Computed values

SevenNet-0 (machine-learned potential) gives Ir3CuAl3 in R3m, No. 160 a volume per atom of 14.6 Å³ per atom.
r²SCAN gives Sc8AsP3Te4 in R-3m, No. 166 a formation enthalpy of -1.58 eV atom⁻¹.
PBEsol+D3(BJ) gives ordered Cd0.2Zn0.8S0.4Se0.6 in I-4m2, No. 119 a lowest optical phonon frequency at Γ (imaginary shown as negative) of 38.72 cm-1.
MS2 predicts that LaInS2 in R-3m, No. 166 (at 0.5 GPa) has a mh* (harmonic average over directions) of 0.390 m₀.